Computed values

At the rev-vdW-DF2//r2SCAN+rVV10 level, the reaction SiMe3(NHSiMe3) → SiMe3* + NHSiMe3* (SiMe3(NHSiMe3) = hexamethyldisilazane) on clean Ru(0001) (simulation cell cross-section 1.01 nm²) (remark: not checked against measurements) shows an energy change of reaction from isolated reactants to adsorbed products of -1.60 eV.
At the r2SCAN+rVV10 level, the etch step *MoBr3 + *Br → MoBr4(g) (the Mo is an adatom, and takes Br from the terrace) on Mo(110) with 0.9×10¹⁴ Br/cm² on its terrace (1.12 nm^2 surface supercell) (remark: not checked against measurements; the initial surface has a lower form; the open-shell product is less sure) shows a ΔE to the separated products of 6.81 eV.